DFT results

1. diamond(111), with one H on each top C atom, recoil ejection of CH from the surface, entire CH fragment knocked perpendicularly away from the surface, initially held by 3 C–C bonds with its C atom 1.10 Å lower than the highest atom, lateral cell area 0.88 nm², 0 K: r²SCAN molecular dynamics (remark: not checked against measurements) outward kinetic energy left to the CH once it has escaped (estimated after a recoil of 15.74 eV) 0.44 eV, outward kinetic energy left to the CH once it has escaped (estimated after a recoil of 16.82 eV) 1.96 eV